Pt(111) with 3.7 Br/nm² on the terrace, etch step *PtBr + *Br → PtBr2(g) (the Pt is an adatom, and takes Br from the terrace), periodic surface cell, 1.07 nm² in area | transition-state theory on RPBE//r2SCAN+rVV10 (remark: not checked against measurements; its electronic state is in doubt; other bonds change too; the products lie above the transition state; the saddle may be that of another motion) | log10 of the rate constant of crossing the barrier in s⁻¹ (25 °C): 9.9 | log10 of the rate constant of crossing the barrier in s⁻¹ (250 °C): 11.0 | log10 of the rate constant of crossing the barrier in s⁻¹ (600 °C): 11.6
GaN(10-10), with one F on each top Ga and one H on each top N, etch step *GaF + *N + HF(g) + H2O(g) → *GaF-F + *N-H + H2O(g) (HF splitting its H-F bond over GaF and N, with H2O as the proton's relay), periodic surface cell, 0.99 nm² in area | transition-state theory on r2SCAN+rVV10 (remark: not checked against measurements) | log10 of the rate constant of crossing the barrier in s⁻¹ (from the adsorbed state, 25 °C): -24.7 | log10 of the rate constant of crossing the barrier in s⁻¹ (from the adsorbed state, 250 °C): -9.4 | log10 of the rate constant of crossing the barrier in s⁻¹ (from the adsorbed state, 600 °C): -1.3
amorphous SiO2 with 4.1 OH per nm², reaction O-H* + O-BCl2* → (O)2BCl* + HCl (later ligand exchange; following O-H* + BCl3 → O-BCl2* + HCl; the grafted B is bonded to one O and one OH of the surface), 1.45 nm² cell | transition-state theory on ωB97M-V//r2SCAN+rVV10 (remark: r2SCAN+rVV10 missed its lab check on barriers; one patch of a glass that a learned potential made) | log10 of the rate constant of crossing the barrier in s⁻¹ (100 °C): 5.0 | log10 of the rate constant of crossing the barrier in s⁻¹ (200 °C): 6.7 | log10 of the rate constant of crossing the barrier in s⁻¹ (300 °C): 7.7 | log10 of the rate constant of crossing the barrier in s⁻¹ (400 °C): 8.5
Si(100)-(2×1), with one NH2 and one H on each dimer, and every NH2 on the same side of the row, reaction N-H* + InMe3 → N-InMe2* + CH4 (first ligand exchange), 1.18 nm² cell | transition-state theory on ωB97M-V//r2SCAN+rVV10 with a CCSD(T) cluster correction (remark: r2SCAN+rVV10 missed its lab check on barriers) | log10 of the rate constant of crossing the barrier in s⁻¹ (from the adsorbed state, 100 °C): -2.2 | log10 of the rate constant of crossing the barrier in s⁻¹ (from the adsorbed state, 200 °C): 1.0 | log10 of the rate constant of crossing the barrier in s⁻¹ (from the adsorbed state, 300 °C): 3.0 | log10 of the rate constant of crossing the barrier in s⁻¹ (from the adsorbed state, 400 °C): 4.5
H-covered Si(001)-2×1, with its top layer of Ge, reaction H* + H* → H2(g) (recombinative desorption; both atoms leave one Ge atom) with both atoms from the first of two neighbouring top atoms that aren't dimerised (GeH-H and GeH-H), slab model with a 2.36 nm² lateral cell | transition-state theory on ωB97M-V//r2SCAN+rVV10 with a CCSD(T) cluster correction (remark: r2SCAN+rVV10 missed its lab check on barriers) | log10 of the rate constant of crossing the barrier in s⁻¹ (400 °C): 0.7 | log10 of the rate constant of crossing the barrier in s⁻¹ (600 °C): 3.7 | log10 of the rate constant of crossing the barrier in s⁻¹ (800 °C): 5.6 | log10 of the rate constant of crossing the barrier in s⁻¹ (1000 °C): 6.9
H-terminated Si(001)-(2×1) apart from the reaction site, with one subsurface As atom directly below the reaction site, reaction SiH2Cl2(g) → SiH2Cl* + Cl* (dissociative adsorption) at the two atoms of one dimer (bare Si and bare Si), slab model with a 2.36 nm² lateral cell | transition-state theory on HSE06-D3(BJ)//r2SCAN+rVV10 (remark: r2SCAN+rVV10 missed its lab check on barriers; a barrierless path may exist) | log10 of the rate constant of crossing the barrier in s⁻¹ (from the adsorbed state, 800 °C): 10.4 | log10 of the rate constant of crossing the barrier in s⁻¹ (from the adsorbed state, 1000 °C): 10.6
hydroxylated α-Al<sub>2</sub>O<sub>3</sub>(0001) surface (15.3 bridging OH nm⁻²), reaction O-AlMe2* → O-Al(CH2)* + CH4 (hydrogen transfer between ligands; following O-H* + AlMe3 → O-AlMe2* + CH4; the grafted Al is bonded to one O and one OH of the surface), slab model with a 1.37 nm² lateral cell | transition-state theory on RPBE//r2SCAN+rVV10 (remark: not checked against measurements; a lower path may exist) | log10 of the rate constant of crossing the barrier in s⁻¹ (100 °C): -24.6 | log10 of the rate constant of crossing the barrier in s⁻¹ (200 °C): -16.7 | log10 of the rate constant of crossing the barrier in s⁻¹ (300 °C): -11.5 | log10 of the rate constant of crossing the barrier in s⁻¹ (400 °C): -7.9
a-InGaZnO<sub>4</sub> surface, OH coverage 6.9 nm⁻², reaction O-SiH3* + H2O → O-SiH2(OH)* + H2 (co-reactant's ligand exchange; following O-H* + SiH3(NiPr2) → O-SiH3* + HNiPr2; the grafted Si is bonded to one O of the surface), slab model with a 1.16 nm² lateral cell | transition-state theory on rev-vdW-DF2//r2SCAN+rVV10 (remark: r2SCAN+rVV10 missed its lab check on barriers; a higher saddle may lie on the way; one patch of a glass that a learned potential made; the barrier may be largely the molecule's release from another site) | log10 of the rate constant of crossing the barrier in s⁻¹ (from the adsorbed state, 300 °C): 1.3 | log10 of the rate constant of crossing the barrier in s⁻¹ (from the adsorbed state, 400 °C): 3.0
hydroxylated monoclinic ZrO<sub>2</sub>(-111) with 4.5 bridging OH/nm², reaction O-H* + TiCl4 → O-TiCl3* + HCl (first ligand exchange), slab model with a 1.33 nm² lateral cell | transition-state theory on ωB97M-V//r2SCAN+rVV10 (remark: r2SCAN+rVV10 missed its lab check on barriers) | log10 of the rate constant of crossing the barrier in s⁻¹ (from the adsorbed state, 100 °C): -0.4 | log10 of the rate constant of crossing the barrier in s⁻¹ (from the adsorbed state, 200 °C): 2.3 | log10 of the rate constant of crossing the barrier in s⁻¹ (from the adsorbed state, 300 °C): 4.1 | log10 of the rate constant of crossing the barrier in s⁻¹ (from the adsorbed state, 400 °C): 5.3
amorphous Si3N4 with 4.3 NH2 and 4.3 NH per nm², reaction N-H* + HfCl4 → N-HfCl3* + HCl (first ligand exchange), slab model with a 1.16 nm² lateral cell | transition-state theory on rev-vdW-DF2//r2SCAN+rVV10 (remark: r2SCAN+rVV10 missed its lab check on barriers; a lower path may exist; its edge-sharing tetrahedra may be unusually reactive; one patch of a glass that a learned potential made; the products lie above the transition state) | log10 of the rate constant of crossing the barrier in s⁻¹ (from the adsorbed state, 100 °C): -0.5 | log10 of the rate constant of crossing the barrier in s⁻¹ (from the adsorbed state, 200 °C): 2.5 | log10 of the rate constant of crossing the barrier in s⁻¹ (from the adsorbed state, 300 °C): 4.4 | log10 of the rate constant of crossing the barrier in s⁻¹ (from the adsorbed state, 400 °C): 5.8
bare monoclinic HfO2(001), etch step *OH + *OH → *O + H2O(g) (H2O forming from OH and a neighbouring OH; once the site has reacted with 2 HBr), 1.06 nm² cell | transition-state theory on HSE06-D3(BJ)//r2SCAN+rVV10 (remark: not checked against measurements; the initial surface may have a lower form; the products lie above the transition state; the surface is metastable, as it has a lower form) | log10 of the rate constant of crossing the barrier in s⁻¹ (25 °C): -9.7 | log10 of the rate constant of crossing the barrier in s⁻¹ (250 °C): 0.0 | log10 of the rate constant of crossing the barrier in s⁻¹ (600 °C): 5.2
bare Mo(110), reaction Et* + H* → C2H6 (ligand's removal by adsorbed hydrogen; following C2H6 → Et* + H*), 1.12 nm² cell | transition-state theory on RPBE//r2SCAN+rVV10 (remark: not checked against measurements) | log10 of the rate constant of crossing the barrier in s⁻¹ (100 °C): -2.4 | log10 of the rate constant of crossing the barrier in s⁻¹ (200 °C): 1.1 | log10 of the rate constant of crossing the barrier in s⁻¹ (300 °C): 3.4 | log10 of the rate constant of crossing the barrier in s⁻¹ (400 °C): 5.1
otherwise bare Ge(001)-(2×1) strained −3.0% in plane, reaction H* + H* → H2(g) (recombinative desorption) at neighbouring atoms of two dimers in one row (Ge-H and Ge-H), slab model with a 2.41 nm² lateral cell | transition-state theory on RPBE//r2SCAN+rVV10 (remark: r2SCAN+rVV10 missed its lab check on barriers; a state with two lone dangling bonds may have a lower, spin-polarized form) | log10 of the rate constant of crossing the barrier in s⁻¹ (300 °C): 6.4 | log10 of the rate constant of crossing the barrier in s⁻¹ (400 °C): 7.5 | log10 of the rate constant of crossing the barrier in s⁻¹ (500 °C): 8.4
wurtzite-phase ZnO(0001) ALD starting surface with 5.6 bridging hydroxyls (OH) per nm², reaction O-H* + Sn(tBu)(NMe2)3 → O-Sn(tBu)(NMe2)2* + HNMe2 (first ligand exchange), slab model with a 1.08 nm² lateral cell | transition-state theory on HSE06-D3(BJ)//r2SCAN+rVV10 (remark: r2SCAN+rVV10 missed its lab check on barriers; the polar slab has an unscreened field) | log10 of the rate constant of crossing the barrier in s⁻¹ (from the adsorbed state, 100 °C): 11.7 | log10 of the rate constant of crossing the barrier in s⁻¹ (from the adsorbed state, 200 °C): 12.0 | log10 of the rate constant of crossing the barrier in s⁻¹ (from the adsorbed state, 300 °C): 12.1 | log10 of the rate constant of crossing the barrier in s⁻¹ (from the adsorbed state, 400 °C): 12.2
otherwise hydrogen-covered germanium (110) surface, reaction Cl* + H* → HCl(g) (recombinative desorption) at two bonded surface atoms (Ge-Cl and Sn-H), slab model with a 1.36 nm² lateral cell | transition-state theory on RPBE//r2SCAN+rVV10 (remark: r2SCAN+rVV10 missed its lab check on barriers) | log10 of the rate constant of crossing the barrier in s⁻¹ (300 °C): 0.2 | log10 of the rate constant of crossing the barrier in s⁻¹ (400 °C): 2.2 | log10 of the rate constant of crossing the barrier in s⁻¹ (500 °C): 3.6
clean Si(001)-(2×1) under +1.5% biaxial strain, reaction Al (adatom) + Si (top layer) → Al (top layer) + Si (adatom) (an adatom's exchange into the top layer), slab model with a 2.44 nm² lateral cell | transition-state theory on HSE06-D3(BJ)//r2SCAN+rVV10 (remark: not checked against measurements; a bare dimer is flat rather than buckled in some state; a higher saddle may lie on the way; its electronic state is in doubt; on this stretched face a flat dimer may be lower) | log10 of the rate constant of crossing the barrier in s⁻¹ (400 °C): 5.1 | log10 of the rate constant of crossing the barrier in s⁻¹ (600 °C): 6.9 | log10 of the rate constant of crossing the barrier in s⁻¹ (800 °C): 8.0 | log10 of the rate constant of crossing the barrier in s⁻¹ (1000 °C): 8.8
otherwise H-saturated 4H-SiC(11-20), reaction CH3* → CH2* + H* (decomposition of an adsorbed fragment; the group's H moves to a surface C atom that is bonded to its site) at two bonded surface atoms (Si-CH3 and bare C), slab model with a 1.07 nm² lateral cell | transition-state theory on ωB97M-V//r2SCAN+rVV10 with a CCSD(T) cluster correction (remark: r2SCAN+rVV10 missed its lab check on barriers) | log10 of the rate constant of crossing the barrier in s⁻¹ (1100 °C): 6.3 | log10 of the rate constant of crossing the barrier in s⁻¹ (1350 °C): 7.4 | log10 of the rate constant of crossing the barrier in s⁻¹ (1600 °C): 8.1
clean In<sub>2</sub>O<sub>3</sub>(111) surface of the bixbyite phase, ligand transfer O* + TiF4 → O-TiF3* + F*, which hands F to a top In atom (originally bonded to 5 O), periodic surface cell, 1.78 nm² in area | transition-state theory on HSE06-D3(BJ)//r2SCAN+rVV10 (remark: not checked against measurements; a higher saddle may lie on the way; the ligand ends on another atom) | log10 of the rate constant of crossing the barrier in s⁻¹ (from the adsorbed state, 150 °C): 7.5 | log10 of the rate constant of crossing the barrier in s⁻¹ (from the adsorbed state, 250 °C): 8.7 | log10 of the rate constant of crossing the barrier in s⁻¹ (from the adsorbed state, 350 °C): 9.5
α-AlF<sub>3</sub>(11-20) slab, ligand transfer F* + TiCl4 → Cl* + TiFCl3, which hands Cl to a top Al atom (originally bonded to 5 F), periodic surface cell, 1.39 nm² in area | transition-state theory on RPBE//r2SCAN+rVV10 (remark: r2SCAN+rVV10 missed its lab check on barriers; a higher saddle may lie on the way; a ligand has nearly transferred in the adsorbed state; a lower path may exist; the products lie above the transition state) | log10 of the rate constant of crossing the barrier in s⁻¹ (from the adsorbed state, 150 °C): 2.8 | log10 of the rate constant of crossing the barrier in s⁻¹ (from the adsorbed state, 250 °C): 4.5 | log10 of the rate constant of crossing the barrier in s⁻¹ (from the adsorbed state, 350 °C): 5.6
otherwise clean Si(001)-2×1, with one P atom in the nearest like top site that isn't bonded to the site, reaction SiH2Cl* → SiHCl* + H* (decomposition of an adsorbed fragment; the group's H moves to a surface Si atom that is three or more bonds from its site, and its Si atom bonds to a surface Si atom that is two bonds from its site) at the two atoms of one dimer (Si-SiH2Cl and Si-Cl), 2.36 nm² cell | transition-state theory on RPBE//r2SCAN+rVV10 (remark: r2SCAN+rVV10 missed its lab check on barriers; a bare dimer is flat rather than buckled in some state; a lower path may exist; its electronic state is in doubt) | log10 of the rate constant of crossing the barrier in s⁻¹ (400 °C): 3.7 | log10 of the rate constant of crossing the barrier in s⁻¹ (600 °C): 5.8 | log10 of the rate constant of crossing the barrier in s⁻¹ (800 °C): 7.1 | log10 of the rate constant of crossing the barrier in s⁻¹ (1000 °C): 8.0